Simulation summary

DFT (r2SCAN) predicts that Al$_3$Cu$_2$CoZrHf$_2$ (Amm2, orthorhombic) has a reflectance (450 nm) of 50 %, a reflectance (550 nm) of 50 %, a reflectance (633 nm) of 54 % and a reflectance (650 nm) of 55 %.